Simulation summary

[r²SCAN] NiZn in C2/m: real permittivity ε′ at 633 nm = -4.9, imaginary part of the dielectric function at 633 nm = 15
[r²SCAN] Ba2IrPdGa6 in R-3m: real permittivity ε′ at 633 nm = 4.0, imaginary part of the dielectric function at 633 nm = 17
[r2SCAN+rVV10] Sr4Pt2Bi5 in P2/m: real permittivity ε′ at 633 nm = -1.7, imaginary part of the dielectric function at 633 nm = 12
[r²SCAN] YRh2Pd3 in Cmmm: real permittivity ε′ at 633 nm = -11, imaginary part of the dielectric function at 633 nm = 22
[r²SCAN] Au4SnSb3 in Pm-3m: real permittivity ε′ at 633 nm = -28, imaginary part of the dielectric function at 633 nm = 26
[r²SCAN] SrMgAu2 in Pnma: real permittivity ε′ at 633 nm = -10, imaginary part of the dielectric function at 633 nm = 11
[r²SCAN] Mg3Pd7As4 in C2/m: real permittivity ε′ at 633 nm = -3.9, imaginary part of the dielectric function at 633 nm = 18
[r²SCAN] Ca5AuSn4 in P4/mmm: real permittivity ε′ at 633 nm = -7.8, imaginary part of the dielectric function at 633 nm = 10
[r²SCAN] ordered Hf0.5Ti0.5Cu2Al in P4/mmm: real permittivity ε′ at 633 nm = -0.87, imaginary part of the dielectric function at 633 nm = 14
[r²SCAN] Sc4Cu3Zn in Pmmm: real permittivity ε′ at 633 nm = -1.3, imaginary part of the dielectric function at 633 nm = 8.7
[r²SCAN] Rh2AuZn3 in P4/mmm: real permittivity ε′ at 633 nm = -6.7, imaginary part of the dielectric function at 633 nm = 19
[r²SCAN] SrMg11Al in C2/m: real permittivity ε′ at 633 nm = -27, imaginary part of the dielectric function at 633 nm = 17